We ran HSE06 on r2SCAN geometries on an In atom (neighbours O at 2.02, 2.04, 2.24, 2.26 and 2.37 Å; nearest metal Ga at 2.91 Å; 2.26 Å from the defect) at an O vacancy (charge +1; the missing O was bonded to 2 In and 2 Zn; nearest metals Zn at 1.9 Å, In at 2.2 Å, In at 2.3 Å, Zn at 2.5 Å and Zn at 3.2 Å) in amorphous InGaZnO₄ generated with a cooling rate of 270 K/ps (remark: not checked against measurements; a learned potential made the glass; this method's Ga and In couplings were 30 to 70% too small in two measured radicals; the isotropic part lacks core polarization; this form is never the stable one in HSE06) and found that its isotropic ¹¹⁵In hyperfine coupling is 320 MHz, its principal ¹¹⁵In hyperfine value (smallest in size) is 301 MHz, its principal ¹¹⁵In hyperfine value (middle in size) is 303 MHz and its principal ¹¹⁵In hyperfine value (largest in size) is 356 MHz.